Computed values

Crystal & Case & Theory & Result \\
\hline
OH-terminated α-cristobalite SiO$_2$(101) with 4.9 OH nm⁻² as single silanols & reaction O-SiH2(NHtBu)* + H → O-SiH(NHtBu)* + H2 (hydrogen abstraction by a radical; following O-H* + SiH2(NHtBu)2 → O-SiH2(NHtBu)* + tBuNH2; the grafted Si is bonded to one O of the surface), 1.63 nm² supercell & r2SCAN+rVV10 & Δμ$_z$ per cell (z outward, surface after the step minus surface before, any gaseous product removed) -0.05 e Å \\
otherwise saturated H/Si(110) surface & reaction SiH2CH3* + H* → SiH2* + CH4(g) (elimination from an adsorbed fragment; the group's CH3 leaves with the other site's H) at two bonded surface atoms (Ge-SiH2CH3 and Ge-H), 1.25 nm² supercell & r2SCAN+rVV10 & out-of-plane dipole moment change per cell from the starting surface to the transition state (outward positive) 0.45 e Å; transition-state Hirshfeld charge of the reacting germanium atom -0.07 e; transition-state Hirshfeld charge of the reacting hydrogen atom 0.03 e; transition-state Hirshfeld charge of the reacting silicon atom 0.29 e; transition-state Hirshfeld charge of the reacting carbon atom -0.13 e \\
Si(111), with one H on each top Si atom & etch step (*Si)SiH2Cl → *SiCl + SiH2(g) (SiH2 leaving), 1.15 nm² cell & r2SCAN+rVV10 & Δμ per cell along the outward normal (final minus initial surface, any gaseous product removed) -0.03 e Å \\
β-Si$_3$N$_4$(0001) slab capped with 6.0 NH$_2$/nm² and 6.0 NH/nm² & etch step (*N)2(*NH)SiF + H2O(g) → (*N)2SiF(OH)···*NH2 (H2O adding across the Si-N back bond (to *NH); biaxially strained by -4%), 1.38 nm² surface cell & r2SCAN+rVV10 & change in surface-normal dipole per cell with products adsorbed vs. the pre-reaction surface (outward positive) 0.04 e Å \\